DFT results

Q: What does PET-OMat-S+D3(BJ) (machine-learned potential) give for Zn4S2SeTe (P3m1)?
A: The lowest zone-centre optic mode frequency (negative when imaginary) is 31.55 cm⁻¹, the directionally averaged lattice thermal conductivity κ_L at 300 K is 7.458 W/(m·K), the lattice thermal conductivity perpendicular to the c axis at 300 K is 8.606 W/(m·K), the c-axis κ_lat at 300 K is 5.162 W/(m·K) and the orientation-averaged phonon thermal conductivity at 300 K for isotopically pure material is 7.741 W/(m·K).

Task: estimate the PBEsol result for fct CoPt (under uniaxial strain of -2.4% in the [110] direction).
Answer: lowest zone-centre optic mode frequency (negative when imaginary) 147.5 cm⁻¹

Q: What does HSE06 give for tetragonal BaIrGe (No. 129) ((001) biaxial strain, ε_∥ = +3%, ε_⊥ = 0)?
A: The lowest zone-centre optic mode frequency (negative when imaginary) is 63.09 cm⁻¹.

Q: What does r²SCAN give for tetragonal SnC (tin monocarbide) (No. 136) (under uniaxial strain of -0.5% in the [001] direction)?
A: The lowest zone-centre optic mode frequency (negative when imaginary) is 49.83 cm⁻¹.